DFT results

p(2×2)-O/Ir(111) (0.25 ML, fcc hollow), surface Ir atom (bonded to 9 Ir, and to O and C of the adsorbate; 1.2 Å below the adsorbate-free surface's top heavy atom) beside intact adsorbed Co(CO)3(NO), 0.98 nm⁻² coverage by PBEsol ΔSCF on r2SCAN+rVV10 geometries (remark: its lab check passed, but had no case like this; partly dissociated, with a bond stretched by over 18%; at best metastable, as a reacted form is lower) → Ir 4f7/2 core-level binding energy (CLBE, Fermi-level reference, aligned to one measured peak) 60.40 eV, XPS chemical shift of Ir 4f7/2 from the substrate component -0.40 eV